Relaxed structures from a DFT study of these cases:
- a 2-atom Sn cluster on bare CoSi2(111), ending in a Si-Co-Si trilayer
- a single Sn adatom on bare CoSi2(111), ending in a Si-Co-Si trilayer
- a 3-atom Sn cluster on bare CoSi2(111), ending in a Si-Co-Si trilayer
- a 4-atom Sn cluster on bare CoSi2(111), ending in a Si-Co-Si trilayer
- a 5-atom Sn cluster on bare CoSi2(111), ending in a Si-Co-Si trilayer
- a 6-atom Sn cluster on bare CoSi2(111), ending in a Si-Co-Si trilayer

They can include metastable forms and reference structures, such as a clean host or a free molecule. Learned potentials proposed many of the starting structures, and made any amorphous part.

A slab (Co27Si54Sn5), relaxed in RPBE with the first 27 atoms held:
86
Lattice="11.2586 0 0 -5.6293 9.7502 0 0 0 26.1" pbc="T T F"
Si 0 0 2
Si 3.753 0 2
Si 7.506 0 2
Si -1.876 3.25 2
Si 1.876 3.25 2
Si 5.629 3.25 2
Si -3.753 6.5 2
Si 0 6.5 2
Si 3.753 6.5 2
Co 0 2.167 2.766
Co 3.753 2.167 2.766
Co 7.506 2.167 2.766
Co -1.876 5.417 2.766
Co 1.876 5.417 2.766
Co 5.629 5.417 2.766
Co -3.753 8.667 2.766
Co 0 8.667 2.766
Co 3.753 8.667 2.766
Si 1.876 1.083 3.532
Si 5.629 1.083 3.532
Si 9.382 1.083 3.532
Si 0 4.333 3.532
Si 3.753 4.333 3.532
Si 7.506 4.333 3.532
Si -1.876 7.584 3.532
Si 1.876 7.584 3.532
Si 5.629 7.584 3.532
Si 0 2.164 5.062
Si 3.744 2.165 5.063
Si 7.504 2.166 5.066
Si -1.878 5.418 5.061
Si 1.877 5.417 5.06
Si 5.624 5.424 5.062
Si -3.754 8.666 5.055
Si -0.005 8.66 5.063
Si 3.756 8.658 5.062
Co 1.869 1.075 5.93
Co 5.619 1.077 5.913
Co 9.385 1.072 5.92
Co 0.004 4.335 5.914
Co 3.751 4.337 5.92
Co 7.497 4.342 5.92
Co -1.887 7.581 5.93
Co 1.879 7.579 5.92
Co 5.636 7.587 5.944
Si 7.501 0.001 6.768
Si 11.252 0 6.805
Si 1.878 3.246 6.773
Si 5.628 3.245 6.768
Si 9.375 3.246 6.751
Si -0.002 6.503 6.773
Si 3.756 6.502 6.778
Si 7.503 6.494 6.805
Si -1.881 9.748 6.786
Si 5.614 1.074 8.249
Si 0.002 4.334 8.242
Si 1.861 1.071 8.263
Si 9.387 1.065 8.26
Si 3.75 4.327 8.255
Si 7.493 4.347 8.26
Si -1.894 7.575 8.263
Si 1.87 7.583 8.255
Si 5.652 7.596 8.286
Co 1.87 3.241 9.131
Co 5.607 3.237 9.103
Co -1.866 3.256 9.064
Co -0.011 6.499 9.131
Co 3.769 6.509 9.126
Co -1.89 9.742 9.141
Co 1.854 9.737 9.103
Co 0.005 0.001 9.204
Co -3.75 6.503 9.204
Si 3.743 2.154 9.835
Si 7.51 2.169 9.803
Si 1.88 5.418 9.775
Si -0.016 8.664 9.835
Si -0.005 2.203 9.856
Si -1.847 5.394 9.856
Si 5.611 5.392 9.883
Si -3.734 8.677 9.87
Si 3.723 8.663 9.883
Sn 7.599 0.132 11.88
Sn 10.935 0.185 11.935
Sn 9.218 3.155 11.868
Sn 5.791 3.264 11.88
Sn 7.505 6.125 11.935

A slab (Co27Si54Sn5), relaxed in RPBE with the first 27 atoms held:
86
Lattice="11.2586 0 0 -5.6293 9.7502 0 0 0 26.1" pbc="T T F"
Si 0 0 2
Si 3.753 0 2
Si 7.506 0 2
Si -1.876 3.25 2
Si 1.876 3.25 2
Si 5.629 3.25 2
Si -3.753 6.5 2
Si 0 6.5 2
Si 3.753 6.5 2
Co 0 2.167 2.766
Co 3.753 2.167 2.766
Co 7.506 2.167 2.766
Co -1.876 5.417 2.766
Co 1.876 5.417 2.766
Co 5.629 5.417 2.766
Co -3.753 8.667 2.766
Co 0 8.667 2.766
Co 3.753 8.667 2.766
Si 1.876 1.083 3.532
Si 5.629 1.083 3.532
Si 9.382 1.083 3.532
Si 0 4.333 3.532
Si 3.753 4.333 3.532
Si 7.506 4.333 3.532
Si -1.876 7.584 3.532
Si 1.876 7.584 3.532
Si 5.629 7.584 3.532
Si -0.004 2.164 5.064
Si 3.759 2.163 5.061
Si 7.504 2.167 5.058
Si -1.877 5.417 5.061
Si 1.877 5.421 5.064
Si 5.63 5.417 5.057
Si -3.753 8.666 5.057
Si -0.001 8.669 5.058
Si 3.752 8.667 5.053
Co 1.881 1.081 5.925
Co 9.372 1.078 5.936
Co -0.002 4.335 5.912
Co 3.757 4.331 5.925
Co 7.504 4.33 5.924
Co -1.874 7.586 5.924
Co 1.876 7.595 5.936
Co 5.624 7.586 5.908
Co 5.634 1.081 5.954
Si -0.001 0.002 6.763
Si 7.506 0 6.792
Si -1.872 3.251 6.775
Si 1.874 3.252 6.769
Si 5.629 3.253 6.775
Si 0.001 6.496 6.775
Si 3.751 6.5 6.763
Si 7.502 6.503 6.761
Si -1.879 9.749 6.775
Si 0.006 4.33 8.248
Si 5.626 7.585 8.227
Si 1.87 1.085 8.252
Si 5.649 1.072 8.282
Si 9.371 1.074 8.265
Si 3.748 4.338 8.252
Si 7.509 4.344 8.25
Si -1.884 7.576 8.25
Si 1.879 7.598 8.265
Co -0.002 0.013 9.114
Co -1.867 3.249 9.129
Co 1.867 3.256 9.133
Co 5.642 3.262 9.138
Co -3.752 6.5 9.124
Co 0.006 6.493 9.129
Co 3.741 6.495 9.115
Co -1.88 9.733 9.138
Co 1.884 9.746 9.221
Si -0.016 2.159 9.843
Si 3.74 2.174 9.765
Si 7.532 2.223 9.839
Si -1.876 5.416 9.799
Si 1.875 5.435 9.843
Si 5.626 5.479 9.798
Si -3.808 8.639 9.798
Si -0.036 8.616 9.84
Si 3.817 8.63 9.8
Sn 7.288 0.126 11.78
Sn 3.634 0.199 11.827
Sn 5.398 3.253 11.826
Sn 2.006 3.175 11.85
Sn 5.601 1.099 13.898

A slab (Co27Si54Sn6), relaxed in r2SCAN+rVV10 with the first 27 atoms held:
87
Lattice="11.2586 0 0 -5.6293 9.7502 0 0 0 26.1" pbc="T T F"
Si 0 0 2
Si 3.753 0 2
Si 7.506 0 2
Si -1.876 3.25 2
Si 1.876 3.25 2
Si 5.629 3.25 2
Si -3.753 6.5 2
Si 0 6.5 2
Si 3.753 6.5 2
Co 0 2.167 2.766
Co 3.753 2.167 2.766
Co 7.506 2.167 2.766
Co -1.876 5.417 2.766
Co 1.876 5.417 2.766
Co 5.629 5.417 2.766
Co -3.753 8.667 2.766
Co 0 8.667 2.766
Co 3.753 8.667 2.766
Si 1.876 1.083 3.532
Si 5.629 1.083 3.532
Si 9.382 1.083 3.532
Si 0 4.333 3.532
Si 3.753 4.333 3.532
Si 7.506 4.333 3.532
Si -1.876 7.584 3.532
Si 1.876 7.584 3.532
Si 5.629 7.584 3.532
Si -0.006 2.155 5.029
Si 3.758 2.159 5.038
Si 7.509 2.17 5.028
Si -1.881 5.419 5.025
Si 1.879 5.43 5.035
Si 5.642 5.428 5.028
Si -3.763 8.661 5.02
Si 0.001 8.669 5.025
Si 3.763 8.666 5.022
Co 9.377 1.073 5.849
Co -0.005 4.323 5.837
Co 3.762 4.346 5.834
Co -1.89 7.589 5.833
Co 1.863 1.067 5.851
Co 5.645 1.08 5.864
Co 7.511 4.335 5.854
Co 1.889 7.606 5.863
Co 5.627 7.592 5.872
Si 1.886 3.248 6.614
Si -0.006 6.511 6.603
Si -1.873 9.746 6.646
Si 7.499 -0.001 6.696
Si 9.377 3.248 6.659
Si 5.629 3.252 6.659
Si -3.755 6.505 6.666
Si 3.752 6.508 6.681
Si 5.627 9.743 6.686
Si 1.89 1.07 8.132
Si 9.363 1.075 8.084
Si -0.01 4.338 8.111
Si 7.509 4.344 8.137
Si 3.768 4.361 8.113
Si -1.906 7.583 8.113
Si 1.886 7.586 8.148
Si 5.63 1.087 8.153
Si 5.625 7.573 8.164
Co 3.755 0.01 8.943
Co 1.914 3.275 8.9
Co -0.014 6.492 8.863
Co 11.214 0.016 9.04
Co 9.386 3.203 9.004
Co 5.61 3.276 8.963
Co 3.759 6.483 9.032
Co 7.495 6.493 8.994
Co 7.542 0.04 9.087
Si 0.103 2.223 9.484
Si 3.756 2.174 9.596
Si 7.433 2.234 9.585
Si -1.863 5.399 9.6
Si 1.829 5.397 9.611
Si -0.016 8.641 9.595
Si 5.641 5.396 9.662
Si 3.74 8.609 9.673
Si -3.75 8.678 9.652
Sn 9.546 1.283 11.238
Sn -0.131 6.518 11.579
Sn -1.858 9.513 11.634
Sn 3.36 6.525 11.69
Sn -3.455 6.651 11.659
Sn 1.553 9.17 11.841

A slab (Co27Si54Sn6), relaxed in r2SCAN+rVV10 with the first 27 atoms held:
87
Lattice="11.2586 0 0 -5.6293 9.7502 0 0 0 26.1" pbc="T T F"
Si 0 0 2
Si 3.753 0 2
Si 7.506 0 2
Si -1.876 3.25 2
Si 1.876 3.25 2
Si 5.629 3.25 2
Si -3.753 6.5 2
Si 0 6.5 2
Si 3.753 6.5 2
Co 0 2.167 2.766
Co 3.753 2.167 2.766
Co 7.506 2.167 2.766
Co -1.876 5.417 2.766
Co 1.876 5.417 2.766
Co 5.629 5.417 2.766
Co -3.753 8.667 2.766
Co 0 8.667 2.766
Co 3.753 8.667 2.766
Si 1.876 1.083 3.532
Si 5.629 1.083 3.532
Si 9.382 1.083 3.532
Si 0 4.333 3.532
Si 3.753 4.333 3.532
Si 7.506 4.333 3.532
Si -1.876 7.584 3.532
Si 1.876 7.584 3.532
Si 5.629 7.584 3.532
Si -0.012 2.159 5.028
Si 3.759 2.157 5.031
Si 7.504 2.167 5.025
Si -1.879 5.414 5.019
Si 1.871 5.426 5.031
Si 5.638 5.421 5.023
Si -3.756 8.664 5.019
Si -0.004 8.664 5.021
Si 3.753 8.664 5.025
Co 3.761 4.338 5.817
Co 1.866 1.074 5.852
Co 5.643 1.069 5.875
Co 9.369 1.075 5.85
Co -0.013 4.328 5.852
Co 7.514 4.333 5.863
Co -1.883 7.579 5.856
Co 1.871 7.601 5.875
Co 5.633 7.59 5.863
Si 5.627 3.25 6.644
Si 1.886 3.256 6.623
Si -0.004 6.499 6.629
Si 3.752 6.498 6.644
Si 7.502 6.498 6.646
Si -1.879 9.747 6.628
Si 11.253 0 6.67
Si 9.38 3.245 6.671
Si 1.873 9.748 6.701
Si 1.88 1.085 8.123
Si 9.359 1.069 8.083
Si 0.004 4.335 8.124
Si 3.765 4.339 8.082
Si 7.499 4.334 8.139
Si -1.908 7.565 8.123
Si 5.627 7.576 8.139
Si 5.634 1.083 8.155
Si 1.879 7.587 8.155
Co 1.913 3.27 8.922
Co -0.01 6.491 8.937
Co -1.889 9.745 8.936
Co 11.209 0.029 9.026
Co 9.383 3.192 9.026
Co 5.618 3.255 8.952
Co 3.752 6.486 8.952
Co 7.49 6.491 8.995
Co 7.556 0.028 9.163
Si 0.107 2.228 9.508
Si -0.011 8.66 9.542
Si 3.754 2.21 9.575
Si 7.436 2.237 9.614
Si -1.861 5.373 9.586
Si 1.915 5.395 9.575
Si 5.572 5.383 9.608
Si 3.779 8.57 9.613
Si -3.783 8.702 9.587
Sn 9.574 1.189 11.23
Sn -3.642 6.565 11.501
Sn -0.064 6.582 11.54
Sn -1.839 9.655 11.54
Sn 1.298 9.42 11.826
Sn -1.938 7.548 13.565

A slab (Co27Si54Sn6), relaxed in r2SCAN+rVV10 with the first 27 atoms held:
87
Lattice="11.2586 0 0 -5.6293 9.7502 0 0 0 26.1" pbc="T T F"
Si 0 0 2
Si 3.753 0 2
Si 7.506 0 2
Si -1.876 3.25 2
Si 1.876 3.25 2
Si 5.629 3.25 2
Si -3.753 6.5 2
Si 0 6.5 2
Si 3.753 6.5 2
Co 0 2.167 2.766
Co 3.753 2.167 2.766
Co 7.506 2.167 2.766
Co -1.876 5.417 2.766
Co 1.876 5.417 2.766
Co 5.629 5.417 2.766
Co -3.753 8.667 2.766
Co 0 8.667 2.766
Co 3.753 8.667 2.766
Si 1.876 1.083 3.532
Si 5.629 1.083 3.532
Si 9.382 1.083 3.532
Si 0 4.333 3.532
Si 3.753 4.333 3.532
Si 7.506 4.333 3.532
Si -1.876 7.584 3.532
Si 1.876 7.584 3.532
Si 5.629 7.584 3.532
Si -0.008 2.166 5.03
Si 3.758 2.163 5.035
Si 7.509 2.166 5.022
Si -1.875 5.421 5.02
Si 1.878 5.426 5.025
Si 5.628 5.425 5.025
Si -3.751 8.651 5.025
Si 0.001 8.667 5.021
Si 3.754 8.665 5.022
Co 1.868 1.068 5.839
Co 3.752 4.345 5.845
Co 7.507 4.338 5.843
Co -1.868 7.579 5.849
Co 5.645 1.075 5.865
Co 9.372 1.073 5.882
Co 0.001 4.345 5.851
Co 1.88 7.595 5.851
Co 5.62 7.585 5.874
Si 3.752 -0.001 6.64
Si 1.88 3.24 6.622
Si -1.88 3.258 6.621
Si 5.631 3.252 6.636
Si -3.751 6.5 6.64
Si 7.502 0.005 6.685
Si -0.001 6.504 6.663
Si 3.751 6.496 6.669
Si 5.627 9.749 6.662
Si 1.865 1.048 8.111
Si 5.624 1.09 8.142
Si 3.768 4.316 8.124
Si -0.008 4.351 8.122
Si 7.502 4.351 8.117
Si -1.865 7.579 8.122
Si 1.865 7.597 8.079
Si 9.392 1.086 8.15
Si 5.63 7.587 8.155
Co 3.735 0.01 8.941
Co 1.883 3.192 8.905
Co -1.87 3.269 8.917
Co 7.503 6.502 8.948
Co 0.009 0.001 9.038
Co 5.629 3.257 8.952
Co 0.056 6.527 9.041
Co 3.705 6.505 9.028
Co 1.873 9.707 9.098
Si 1.877 5.267 9.503
Si 0.013 2.217 9.602
Si 3.739 2.154 9.621
Si 7.506 2.204 9.557
Si 5.635 5.436 9.595
Si -1.872 5.469 9.584
Si -3.696 8.637 9.598
Si -0.099 8.694 9.577
Si 3.774 8.656 9.569
Sn 1.87 7.302 11.245
Sn 11.023 0.173 11.525
Sn 9.321 3.326 11.521
Sn 5.691 3.284 11.578
Sn 7.317 0.634 11.768
Sn 9.526 1.328 13.627

A slab (Co27Si54Sn6), relaxed in RPBE with the first 27 atoms held:
87
Lattice="11.2586 0 0 -5.6293 9.7502 0 0 0 26.1" pbc="T T F"
Si 0 0 2
Si 3.753 0 2
Si 7.506 0 2
Si -1.876 3.25 2
Si 1.876 3.25 2
Si 5.629 3.25 2
Si -3.753 6.5 2
Si 0 6.5 2
Si 3.753 6.5 2
Co 0 2.167 2.766
Co 3.753 2.167 2.766
Co 7.506 2.167 2.766
Co -1.876 5.417 2.766
Co 1.876 5.417 2.766
Co 5.629 5.417 2.766
Co -3.753 8.667 2.766
Co 0 8.667 2.766
Co 3.753 8.667 2.766
Si 1.876 1.083 3.532
Si 5.629 1.083 3.532
Si 9.382 1.083 3.532
Si 0 4.333 3.532
Si 3.753 4.333 3.532
Si 7.506 4.333 3.532
Si -1.876 7.584 3.532
Si 1.876 7.584 3.532
Si 5.629 7.584 3.532
Si -0.007 2.157 5.062
Si 3.757 2.162 5.07
Si 7.504 2.168 5.057
Si -1.883 5.42 5.058
Si 1.875 5.43 5.068
Si 5.641 5.43 5.054
Si -3.763 8.663 5.053
Si -0.001 8.669 5.06
Si 3.756 8.668 5.054
Co 1.867 1.069 5.926
Co 5.642 1.079 5.949
Co 9.37 1.073 5.922
Co -0.007 4.327 5.911
Co 7.506 4.332 5.926
Co 3.767 4.351 5.897
Co -1.887 7.591 5.914
Co 5.623 7.592 5.942
Co 1.883 7.607 5.952
Si 1.891 3.252 6.728
Si -0.007 6.51 6.738
Si 7.499 0.002 6.821
Si 9.377 3.247 6.769
Si 5.626 3.251 6.777
Si -3.756 6.505 6.773
Si 3.749 6.51 6.792
Si -1.873 9.748 6.774
Si 5.625 9.747 6.796
Si 9.363 1.08 8.207
Si -0.011 4.341 8.229
Si 3.77 4.366 8.212
Si -1.905 7.582 8.247
Si 1.887 1.07 8.253
Si 5.63 1.083 8.29
Si 7.507 4.341 8.252
Si 1.887 7.59 8.294
Si 5.62 7.577 8.28
Co -0.013 6.49 9.048
Co 3.75 0.006 9.126
Co 1.927 3.287 9.056
Co 5.601 3.281 9.13
Co 7.486 6.491 9.132
Co 11.206 0.019 9.194
Co 9.381 3.206 9.167
Co 3.763 6.476 9.186
Co 7.547 0.043 9.272
Si 0.116 2.233 9.671
Si 3.75 2.174 9.808
Si 7.427 2.245 9.802
Si -1.877 5.401 9.81
Si 1.836 5.396 9.844
Si -0.016 8.639 9.825
Si 5.644 5.397 9.893
Si 3.748 8.601 9.911
Si -3.766 8.674 9.862
Sn 9.601 1.315 11.499
Sn -0.132 6.47 11.847
Sn 3.484 6.516 11.921
Sn -3.564 6.628 11.884
Sn -1.896 9.499 11.89
Sn 1.578 9.178 12.106

A slab (Co27Si54Sn6), relaxed in RPBE with the first 27 atoms held:
87
Lattice="11.2586 0 0 -5.6293 9.7502 0 0 0 26.1" pbc="T T F"
Si 0 0 2
Si 3.753 0 2
Si 7.506 0 2
Si -1.876 3.25 2
Si 1.876 3.25 2
Si 5.629 3.25 2
Si -3.753 6.5 2
Si 0 6.5 2
Si 3.753 6.5 2
Co 0 2.167 2.766
Co 3.753 2.167 2.766
Co 7.506 2.167 2.766
Co -1.876 5.417 2.766
Co 1.876 5.417 2.766
Co 5.629 5.417 2.766
Co -3.753 8.667 2.766
Co 0 8.667 2.766
Co 3.753 8.667 2.766
Si 1.876 1.083 3.532
Si 5.629 1.083 3.532
Si 9.382 1.083 3.532
Si 0 4.333 3.532
Si 3.753 4.333 3.532
Si 7.506 4.333 3.532
Si -1.876 7.584 3.532
Si 1.876 7.584 3.532
Si 5.629 7.584 3.532
Si -1.88 5.417 5.05
Si -3.755 8.664 5.05
Si -0.011 2.16 5.06
Si 3.759 2.157 5.064
Si 7.503 2.168 5.056
Si 1.871 5.427 5.063
Si 5.639 5.423 5.052
Si -0.006 8.663 5.054
Si 3.752 8.664 5.056
Co 1.868 1.072 5.925
Co 9.369 1.076 5.923
Co -0.014 4.332 5.925
Co 3.765 4.34 5.88
Co 7.513 4.334 5.938
Co -1.883 7.58 5.94
Co 5.634 7.589 5.938
Co 5.642 1.068 5.956
Co 1.87 7.602 5.956
Si 1.889 3.257 6.721
Si -0.003 6.5 6.747
Si -1.878 9.747 6.747
Si 7.505 0 6.808
Si 11.252 0.002 6.777
Si 5.628 3.248 6.751
Si 9.381 3.243 6.777
Si 3.751 6.5 6.751
Si 7.5 6.497 6.76
Si 1.88 1.081 8.239
Si 9.359 1.07 8.202
Si 0 4.338 8.239
Si 3.769 4.343 8.184
Si 5.641 1.076 8.283
Si 7.504 4.334 8.257
Si -1.908 7.565 8.256
Si 1.876 7.597 8.283
Si 5.629 7.582 8.257
Co 1.92 3.275 9.061
Co 5.618 3.256 9.106
Co -0.01 6.493 9.11
Co 3.752 6.488 9.106
Co -1.888 9.745 9.11
Co 11.206 0.031 9.188
Co 9.383 3.189 9.188
Co 7.485 6.488 9.168
Co 7.567 0.035 9.342
Si 0.119 2.236 9.687
Si 3.753 2.214 9.761
Si 7.431 2.246 9.827
Si -1.863 5.368 9.787
Si 1.918 5.393 9.761
Si 5.564 5.379 9.795
Si 3.784 8.563 9.827
Si -3.788 8.702 9.787
Si -0.005 8.664 9.757
Sn 9.616 1.218 11.479
Sn -3.672 6.547 11.737
Sn -0.027 6.549 11.788
Sn -1.849 9.703 11.788
Sn 1.316 9.43 12.088
Sn -1.946 7.543 13.842
